hexagonal GaMgY (P-62m)
functional: DFT-r2SCAN
enthalpy of formation: -0.58 eV/atom